Crystal & Space group & Method & Result \\
\hline
Tl2CuCdF6 & I4/mmm & r2SCAN & closest Cu–F contact distance 1.92 angstrom; closest Cd–F contact distance 2.17 angstrom; closest Tl–F contact distance 2.94 angstrom \\
LiNbO$_{3}$ (lithium niobate) & R3m & r2SCAN & closest Nb–O contact distance 1.86 angstrom; closest Li–O contact distance 2.01 angstrom \\
H$_{6}$KPbRh & F$\bar{4}$3m & r2SCAN & closest Rh–H contact distance 1.66 angstrom; closest K–H contact distance 2.72 angstrom; closest Pb–H contact distance 2.72 angstrom \\
FeRhIr2 & P4/mmm & r2SCAN & closest Fe–Ir contact distance 2.61 angstrom; smallest rhodium–rhodium separation d$_{min}$ 2.71 angstrom \\
Au$_{2}$Ge$_{2}$La & I4/mmm & r2SCAN & smallest germanium–germanium separation d$_{min}$ 2.47 angstrom; closest Au–Ge contact distance 2.63 angstrom; closest La–Ge contact distance 3.39 angstrom \\
As$_{2}$P$_{3}$SeY$_{6}$ & C2/m & r2SCAN & closest Y–P contact distance 2.80 angstrom; closest Y–As contact distance 2.88 angstrom; closest Y–Se contact distance 2.94 angstrom \\
CLa$_{2}$SnY & P4/mmm & r2SCAN & closest Y–C contact distance 2.47 angstrom; closest La–C contact distance 2.61 angstrom; closest La–Sn contact distance 3.59 angstrom \\
I$_{5}$La$_{4}$S & C2/m & r2SCAN+rVV10 & closest La–S contact distance 2.78 angstrom; closest La–I contact distance 3.22 angstrom \\
C$_{7}$H$_{6}$CdN$_{4}$S$_{2}$ & P2$_{1}$/c & r2SCAN+rVV10 & closest C–H contact distance 1.08 angstrom; closest C–N contact distance 1.17 angstrom; closest C–S contact distance 1.63 angstrom; closest Cd–N contact distance 2.26 angstrom \\
LiNO3·3H2O & Cmcm, no. 63 & r2SCAN+rVV10 & closest H–O contact distance 0.97 angstrom; closest N–O contact distance 1.25 angstrom; closest Li–O contact distance 2.05 angstrom \\
Cu$_{2}$Ni$_{3}$Pt$_{7}$ & Fmmm & r2SCAN & closest Ni–Pt contact distance 2.65 angstrom; closest Pt–Cu contact distance 2.65 angstrom; smallest platinum–platinum separation d$_{min}$ 2.69 angstrom \\
Ba$_{2}$CaO$_{6}$Sb & R$\bar{3}$ & r2SCAN & closest Sb–O contact distance 1.98 angstrom; closest Ca–O contact distance 2.27 angstrom; closest Ba–O contact distance 2.92 angstrom \\
AuCu3-type Tl$_{3}$Tm & - & r2SCAN & closest Tm–Tl contact distance 3.32 angstrom \\
Al$_{7}$Ir$_{4}$Mg$_{3}$ & C2/m & r2SCAN & closest Ir–Al contact distance 2.43 angstrom; closest Mg–Ir contact distance 2.58 angstrom \\
AuZnZr$_{2}$ & P4/mmm & r2SCAN & closest Zr–Zn contact distance 2.90 angstrom; closest Zr–Au contact distance 2.99 angstrom \\
Ag$_{7}$Ga$_{3}$ & C2/m & r2SCAN & closest Ag–Ga contact distance 2.79 angstrom \\